Computed values

With PBEsol, we obtain for ordered Mg0.25Cd0.25Zn0.5Se (Cm) a lattice constant a of 7.118 Å, a lattice constant b of 4.112 Å, a lattice constant c of 13.74 Å, a density of 4.891 g/cm³, a mean distance to the nearest neighbour of 2.483 Å and a mean distance from Se to its 4 nearest neighbours of 2.526 Å. Calculations on a substitutional Pb impurity at the Sn site (Pb_Sn) in Sr2HfSnO6 (strontium hafnium tin oxide) (I4/m) (substitution level 1/4) with r²SCAN yield a lattice constant a of 5.737 Å, a lattice constant c of 8.277 Å, a mean distance from the doped site to its 6 nearest neighbours of 2.132 Å and a change in volume per atom of 1.273 %.